First-principles data

Compound  Symmetry  Theory  Remark  Formation energy [eV/atom]
In2CuAg2Ni  P3m1, no. 156  SOGGA  -  0.00
PbMgS2  Pmc2_1, no. 26  DFT-PBEsol  -  -0.88
GaPtHf4  I422, no. 97  DFT (LDA)  doubtful: it includes the strain energy of another functional's geometry  -0.56
W3SeS  Cmcm, no. 63  BEEF-vdW  -  0.07
ordered ZrS0.5Se1.5  Pmm2, no. 25  rVV10  -  -1.24
Sn3ZrSe8  P-3m1, no. 164  DFT-r2SCAN  doubtful: it includes the strain energy of another functional's geometry  -0.67
TaPt2Ni  I4/mmm  DFT-PBEsol  -  -0.68
C18H22P2O4  P-1  rVV10  -  -0.27